DFT results

* Co2Pt8ZnCd [I4/mmm]: r2SCAN meta-GGA near-Fermi-level density of states (DOS, window half-width ≈ 0.4 eV) 0.661 states/eV per atom, spin polarization P close to the Fermi level -31.60 %, highest Gamma-point phonon wavenumber of the calculated cell 249.1 1/cm, maximum site-projected spin moment 2.252 Bohr magnetons, enthalpy of mixing ΔH_mix from the P4/mmm end members CoPt4Zn and CoPt4Cd 15.19 meV per atom
* Nb3Mo2Ru [P4/mmm]: r2SCAN meta-GGA near-Fermi-level density of states (DOS, window half-width ≈ 0.4 eV) 0.593 states/eV per atom, highest Gamma-point phonon wavenumber of the calculated cell 265.0 1/cm
* SmAg2In [I4/mmm]: HSE06 hybrid DFT near-Fermi-level density of states (DOS, window half-width ≈ 0.4 eV) 0.777 states/eV per atom, maximum site-projected spin moment 5.234 Bohr magnetons
* Ti3GeN2 [P63/mmc]: DFT (PBEsol) near-Fermi-level density of states (DOS, window half-width ≈ 0.4 eV) 0.445 states/eV per atom, GH 127.5 GPa, VRH-averaged elastic modulus E 318.5 GPa, elastic stiffness constant C11 357.4 GPa, elastic stiffness constant C12 116.3 GPa, elastic stiffness constant C13 148.2 GPa
* NbB [P21/m]: DFT (PBEsol) near-Fermi-level density of states (DOS, window half-width ≈ 0.4 eV) 0.244 states/eV per atom
* ZrMo5C6 [P4/mmm]: DFT (PBEsol) near-Fermi-level density of states (DOS, window half-width ≈ 0.4 eV) 0.569 states/eV per atom, GH 174.9 GPa, VRH-averaged elastic modulus E 446.3 GPa, elastic stiffness constant C11 560.0 GPa, elastic stiffness constant C12 280.4 GPa, elastic stiffness constant C13 148.1 GPa
* LaIrIn2 [Cmcm]: SCAN near-Fermi-level density of states (DOS, window half-width ≈ 0.4 eV) 0.489 states/eV per atom
* Zr2Pt [Immm]: MS-PBEl near-Fermi-level density of states (DOS, window half-width ≈ 0.4 eV) 0.596 states/eV per atom
* YHfB4 [P6/mmm], 1 + 1 superlattice: WC near-Fermi-level density of states (DOS, window half-width ≈ 0.4 eV) 0.226 states/eV per atom
* V8Se3S [I4mm]: HSE06+D3(BJ) near-Fermi-level density of states (DOS, window half-width ≈ 0.4 eV) 0.453 states/eV per atom, enthalpy of mixing ΔH_mix from the P4/nmm end members V2S and V2Se 4.165 meV per atom
* AlB2-type ScB2: HISS near-Fermi-level density of states (DOS, window half-width ≈ 0.4 eV) 0.205 states/eV per atom
* Ir3Sn2Pb [R32]: r2SCAN+rVV10 near-Fermi-level density of states (DOS, window half-width ≈ 0.4 eV) 0.424 states/eV per atom
* B2NAs [Pmn21]: DFT (PBEsol) near-Fermi-level density of states (DOS, window half-width ≈ 0.4 eV) 0.080 states/eV per atom, highest Gamma-point phonon wavenumber of the calculated cell 980.3 1/cm
* MnFePt2Ni4 [C222]: AM05 near-Fermi-level density of states (DOS, window half-width ≈ 0.4 eV) 1.265 states/eV per atom, spin polarization P close to the Fermi level -17.72 %, maximum site-projected spin moment 3.213 Bohr magnetons
* Sn7Ge [Cm]: DFT (PBEsol) near-Fermi-level density of states (DOS, window half-width ≈ 0.4 eV) 0.134 states/eV per atom, ΔH_mix from the P63/mmc end members Ge and Sn 23.02 meV per atom
* NbS2 [R-3m]: HSE06+D3(BJ) near-Fermi-level density of states (DOS, window half-width ≈ 0.4 eV) 0.401 states/eV per atom
* Zn2TeCl2 [C2/m]: HSE06+D3(BJ) near-Fermi-level density of states (DOS, window half-width ≈ 0.4 eV) 0.082 states/eV per atom
* Ba3Mg3Pd3Zn2Cd [Cm]: r2SCAN+SOC near-Fermi-level density of states (DOS, window half-width ≈ 0.4 eV) 0.532 states/eV per atom
* LiLuAg [P-62m]: r2SCAN+SOC near-Fermi-level density of states (DOS, window half-width ≈ 0.4 eV) 0.683 states/eV per atom
* MnGaSn [I4mm], +0.5% biaxial strain in the (001) plane: LAK near-Fermi-level density of states (DOS, window half-width ≈ 0.4 eV) 0.475 states/eV per atom, maximum site-projected spin moment 3.868 Bohr magnetons
* Pd4Pt4Ag [I4/mmm]: HSE12s near-Fermi-level density of states (DOS, window half-width ≈ 0.4 eV) 0.789 states/eV per atom, enthalpy of mixing ΔH_mix from the I4/mmm end members Pt8Ag and Pd8Ag -23.49 meV per atom
* Mg2TaAlB8 [P6/mmm]: MS0 near-Fermi-level density of states (DOS, window half-width ≈ 0.4 eV) 0.138 states/eV per atom
* PdPt2In3 [P-3m1]: DFT (PBEsol) near-Fermi-level density of states (DOS, window half-width ≈ 0.4 eV) 0.359 states/eV per atom, GH 20.34 GPa, VRH-averaged elastic modulus E 58.27 GPa, highest Gamma-point phonon wavenumber of the calculated cell 154.1 1/cm, enthalpy of mixing ΔH_mix from the Pm-3m end members PdIn and PtIn -17.02 meV per atom, isotropic Poisson ratio (VRH) 0.432
* VIr5 [Cmmm]: LAK near-Fermi-level density of states (DOS, window half-width ≈ 0.4 eV) 0.665 states/eV per atom
* rock-salt TiN [Fm-3m]: PBEsol+SOC near-Fermi-level density of states (DOS, window half-width ≈ 0.4 eV) 0.413 states/eV per atom
* Mn2Ge [I4/mmm]: HSE06 hybrid DFT near-Fermi-level density of states (DOS, window half-width ≈ 0.4 eV) 0.311 states/eV per atom, spin polarization P close to the Fermi level -4.91 %, maximum site-projected spin moment 4.432 Bohr magnetons
* CuZn3Te4 [P-43m]: r2SCAN meta-GGA near-Fermi-level density of states (DOS, window half-width ≈ 0.4 eV) 0.445 states/eV per atom, GH 17.27 GPa, VRH-averaged elastic modulus E 46.63 GPa, highest Gamma-point phonon wavenumber of the calculated cell 181.4 1/cm, isotropic Poisson ratio (VRH) 0.350, isotropic aggregate VP 3.590 km/s
* 1T-PdSe2 [P-3m1]: r2SCAN+rVV10 near-Fermi-level density of states (DOS, window half-width ≈ 0.4 eV) 0.371 states/eV per atom
* Pd2PtSe6 [R-3]: HSE12 near-Fermi-level density of states (DOS, window half-width ≈ 0.4 eV) 0.241 states/eV per atom
* Ba2SrCa7Zn2 [I4mm]: rev-vdW-DF2 near-Fermi-level density of states (DOS, window half-width ≈ 0.4 eV) 1.214 states/eV per atom
* Ba6InGaO10 [I-42m], +3% biaxial strain in the (001) plane, other dimensions held: r2SCAN meta-GGA near-Fermi-level density of states (DOS, window half-width ≈ 0.4 eV) 1.141 states/eV per atom, E_strained − E_unstrained 14.25 meV per atom, average in-plane stress (tensile positive) 3.907 GPa
* LiCaRuGa3 [R3m]: r2SCAN+SOC near-Fermi-level density of states (DOS, window half-width ≈ 0.4 eV) 0.482 states/eV per atom, enthalpy of mixing ΔH_mix from the R-3m end members Ca2RuGa3 and Li2RuGa3 0.157 meV per atom